Crystal; Space group; System; Functional; Remark; Result
Ra2IrNiO6; Fm-3m; -; PBEsol; doubtful: the moment doesn't fit the electron count, so bands are partly filled on this k-mesh; "density of states within about 0.4 eV of the Fermi level 0.496 states/eV per atom; spin polarisation near the Fermi level -1.64 %; largest spin moment on one atom 1.617 μB"
monoclinic ScCu5Ga7; #8; Zn substituting for Ga (next to 4 Cu, 9 Ga and 1 Sc), 1 out of 14; SG4; -; density of states within about 0.4 eV of the Fermi level 0.261 states/eV per atom